r2SCAN predicts that cubic AsGePt (2 1 1) (space group P213) has a surface energy of 0.96 J/m2.
r2SCAN gives Heusler Fe2SiTi (3 3 1) (no spin) a surface energy of 3.34 J/m2.
r2SCAN+rVV10 gives rhombohedral Te4Tl4Zr (11-20) (space group R-3) a surface energy of 0.22 J/m2.
r2SCAN predicts that the (01-15) surface of Hf2W3Ru (space group R-3m) has a surface energy of 3.03 J/m2.
r2SCAN+rVV10 gives rhombohedral LaMg3Sb3 (11-26) (space group R-3) a surface energy of 0.74 J/m2.
r2SCAN gives rhombohedral Au2C2Hf3 (0001) (space group R-3m) a surface energy of 0.92 J/m2.
r2SCAN gives orthorhombic Pt5Si3 (1 1 1) (space group Pbam) a surface energy of 1.16 J/m2.
r2SCAN predicts that monoclinic ClGaMgS3Zn (0 1 0) (space group Pc) has a surface energy of 0.49 J/m2.
r2SCAN predicts that orthorhombic Ge4Sc2Ti3 (1 2 0) (space group Pnma) has a surface energy of 1.66 J/m2.
r2SCAN predicts that triclinic Ir15La16O48Tb (1 0 1) (space group P1) (remark: may be polar) has a surface energy of 1.34 J/m2.
r2SCAN gives orthorhombic Ba3HfO5 (0 1 0) (space group Amm2) a surface energy of 0.82 J/m2.
r2SCAN predicts that hexagonal Hf2Sc3Si3 (10-12) (space group P63/mcm) has a surface energy of 1.65 J/m2.
PBEsol predicts that orthorhombic AlAu2Cu (1 1 0) (space group Pmm2) has a surface energy of 1.24 J/m2.
r2SCAN+rVV10 predicts that triclinic Be2GdHg16LiSe20 (1 0 -1) (space group P1) has a surface energy of 0.38 J/m2.
r2SCAN gives cubic CoGeLa (2 1 1) (space group P213) (no spin) a surface energy of 1.29 J/m2.
r2SCAN gives trigonal Cr3GaW2 (01-12) (space group P-3m1) a surface energy of 2.74 J/m2.